Simulation summary

Crystal  Space group  System  Functional  Remark  Heat of formation [eV atom⁻¹]
Bi2Sb2SeTe5  #8  nanosheet, 1 layer  SevenNet-l3i5 (machine-learned potential)  doubtful: it includes the strain energy of another functional's geometry  -0.21
Cu3TaSeS3  #160  -  PET-OMAD-S+D3(BJ) (machine-learned potential)  -  -0.56